Simulation summary

When Cd4Se2Te3Zn (Imm2, orthorhombic) is calculated with N12, the computed largest E_g near the Fermi energy is 0.501 eV and the computed highest occupied to lowest unoccupied eigenvalue gap is 0.501 eV.